Crystal & Symmetry & Case & Functional & Remark & Result \\
\hline
OH adsorbed on InP(100)-(2×2), ending in P dimers with one H each & - & coverage 0.72 per nm², intact & r²SCAN+rVV10 & not checked against measurements; a bond of the surface opens & adsorption energy (negative if bound) -2.44 eV \\
the reaction Ru(acac)2(CO)2* → Ru(acac)(CO)2* + acac* on Ru(0001) precovered with 7.5 O per nm² & - & 1.59 nm² cell, acac: acetylacetonate & rev-vdW-DF2 & this method missed its lab check on clean surfaces' barriers; only an estimate, as no saddle converged; the clean surface's value is doubtful & energy of the transition state less that on the clean surface, both relative to the gas 1.10 eV \\
α-cristobalite SiO2(101) with 4.9 single silanols per nm² & - & reaction O-SbBr2* + H2O → O-SbBr(OH)* + HBr (co-reactant's ligand exchange; following O-H* + SbBr3 → O-SbBr2* + HBr; the grafted Sb is bonded to one O of the surface), 1.63 nm² cell & ωB97M-V//r²SCAN+rVV10 with a CCSD(T) cluster correction & r2SCAN+rVV10 missed its lab check on barriers; a barrierless path may exist; a lower path may exist & activation barrier (from the adsorbed state) 1.03 eV; transition-state energy (relative to the separated reactants) 0.37 eV; reverse barrier (from the adsorbed products) 0.11 eV; overall barrier (largest rise from any state to a later one, desorption included) 1.18 eV \\
the gas-phase ligand exchange Pt(CH3)2(cod) + SiH(CH3)3 → PtH(CH3)(cod) + Si(CH3)4 & - & cod: 1,5-cyclooctadiene & PBE0-D3(BJ)//ωB97X-D3(BJ) & not checked against measurements; part of the path wasn't followed, so the barrier may be higher & transition-state enthalpy at 298 K (relative to the separated reactants, singlet path, step 1 of 2) 58.1 kJ/mol \\
the gas-phase dissociation IrCp(OH2) → Ir(OH2) + Cp & - & - & CCSD(T)//ωB97X-D3(BJ) & not checked against measurements; includes a large, rough spin-orbit shift; a ground state's spin is unsure & bond dissociation energy at 0 K 3.59 eV \\
reaction Ir(cod)(Cp)* → Ir(Cp)* + cod* on Ir(111) precovered with 5.6 NH per nm² & - & 1.61 nm² cell, cod: 1,5-cyclooctadiene & harmonic transition-state theory on RPBE//rev-vdW-DF2 & the layer has a lower arrangement that the search missed; the search may have missed a lower arrangement of the layer; DFT didn't follow the whole path; may be too fast, as any rise to the separated fragments isn't counted; the reactant is unbound in this method, so this means little & log10 of the forward rate constant in s⁻¹ (200 °C) -8.1; log10 of the forward rate constant in s⁻¹ (300 °C) -4.2; log10 of the forward rate constant in s⁻¹ (400 °C) -1.5 \\
Ni & Fm$\bar{3}$m & under uniaxial tension along [111], all other stress components relaxed & PBEsol & past the first instability in PBEsol & transverse strain (perpendicular to the load and to [1-10], at 15% tensile strain) -2.2 %; transverse strain (perpendicular to the load and to [1-10], at 17.5% tensile strain) -2.4 %; transverse strain (perpendicular to the load and to [1-10], at 20% tensile strain) -2.7 %; transverse strain (perpendicular to the load and to [1-10], at 22.5% tensile strain) -2.8 %; transverse strain (perpendicular to the load and to [1-10], at 25% tensile strain) -3.0 %; transverse strain (perpendicular to the load and to [1-10], at 27.5% tensile strain) -3.2 % \\
zincite (ZnO) & - & (Na$_\text{Zn}$–Cu$_\text{Zn}$) defect complex, charge 0, spin 1, about Cs symmetry, nucleus: Cu with 4 O at 1.84 to 1.93 Å, part of the defect and with the most spin & r²SCAN on HSE06 geometries & transition-metal guests' couplings missed their lab check; much of the isotropic part may be the PAW potential's error; the orbital term is left out, and may be large & isotropic ⁶³Cu hyperfine coupling a -191 MHz \\
β-Si$_3$N$_4$(10$\bar{1}$0) (4.5 NH$_2$/nm², 4.5 NH/nm²) & - & O atom (in CHO2; bonded to C, and to Si of the surface) of the adsorbed product of the step NH2* + HCOOH → O2CH* + NH3, adsorbate coverage of 0.76 per nm² & PBEsol ΔSCF on r²SCAN+rVV10 geometries & its lab check passed, but had no case like this; the product may have lower forms & core-level O 1s binding energy (from the vacuum level of the adsorbate-free surface, calibrated to one measured line) 537.21 eV \\
amorphous InZnO_x (In/Zn = 2/1) & - & H atom (of a hydroxyl; nearest O at 0.983 and 1.99 Å; its O has Zn at 1.99 Å (which has 4 O), In at 2.30 Å (6 O), In at 2.46 Å (6 O)) at interstitial H (charge +1; as a hydroxyl; nearest metals Zn at 2.4 Å, Zn at 2.6 Å, In at 2.7 Å, In at 2.9 Å and In at 2.9 Å) & r²SCAN & such values missed their lab check, which had only other elements; a learned potential made the glass & quadrupole coupling C_Q of ²H 0.242 MHz; field-gradient asymmetry η 0.04 \\
2H-AlN & - & Ca$_\text{Al}$ center, charge +1, spin 1, about Cs symmetry, nucleus: N with 3 Al at 1.91 to 1.94 Å and 1 Ca at 2.23 Å, with the most spin, mean of 2 alike & PBEsol on HSE06 geometries & - & isotropic ¹⁴N hyperfine coupling a 6.86 MHz; axial ¹⁴N hyperfine coupling b (A∥ = a + 2b) 12.2 MHz; quadrupole coupling eQVzz/h of ¹⁴N 3.18 MHz; net spin on the atom (in its Voronoi cell) 0.521 electrons \\
gaseous SOBr2 & - & name: thionyl bromide & binary-encounter-Bethe (BEB) theory on G0W0 levels//ωB97X-D3(BJ) & not checked against measurements & total electron-impact ionization cross section at 100 eV 12.3 Å²; total electron-impact ionization cross section at 200 eV 9.52 Å²; total electron-impact ionization cross section at 500 eV 5.48 Å²; total electron-impact ionization cross section at 1000 eV 3.29 Å² \\
hydroxylated monoclinic HfO2(-111), with 2.3 terminal OH and 2.3 bridging OH per nm² & - & reaction O-H* + O-SiH3* → (O)2SiH2* + H2 (later ligand exchange; following O-H* + SiH3(NiPr2) → O-SiH3* + HNiPr2; the grafted Si is bonded to two O of the surface), 1.31 nm² cell & rev-vdW-DF2//r²SCAN+rVV10 & not checked against measurements; includes a rearrangement after desorption & desorption energy of the gaseous product -0.19 eV \\
a shorted capacitor of polar (Pca21) Hf0.5Zr0.5O2 (001) between W(110) electrodes & - & 8 cation planes thick, ordered alloy, bcc W strained to fit the film, abrupt single-domain model, polarization counted from cubic fluorite, with Sr in place of all the outermost cations and 1 O removed for each outermost cation at its top interface, polarized away from the top interface & r²SCAN+rVV10 & not checked against measurements & shift of the top interface's electron barrier from the stoichiometric interface's -0.54 eV \\
MoO2Cl2 adsorbed on Si-terminated tetragonal MoSi2(112) precovered with 5.6 I per nm² & - & 1.24 nm² cell & RPBE//rev-vdW-DF2 & the same calculation in rev-vdW-DF2 missed its lab check on clean surfaces; the surface itself rearranges; the layer rearranges into a higher form than its reference, and a lower one may exist; the search may have missed a lower arrangement of the layer & adsorption energy (negative if bound) 1.03 eV \\
Cl interstitial in 2:1:2 (In:Ga:Zn) amorphous In-Ga-Zn oxide & - & site hosting it as a chloride ion at q = -1, Cl bound to two Zn (2.36, 2.46 Å) and one In (2.64 Å), Fermi energy at the conduction band edge, ½Cl$_2$ reference & HSE06 (relaxed in HSE06) & a learned potential made the glass; not checked against measurements; one site in one model & formation energy (charge -1) -0.28 eV \\